First-principles data

According to ωB97M-V//r2SCAN+rVV10, bis(acetylacetonato)dicarbonylruthenium adsorbed on amorphous SiO₂ with 4.1×10¹⁴ OH/cm² (A = 1.45 nm² per cell) (remark: not checked against measurements; one patch of a glass that a learned potential made; the slab has a lower form) has an adsorption energy for molecular (undissociated) adsorption, negative if favourable of -1.39 eV.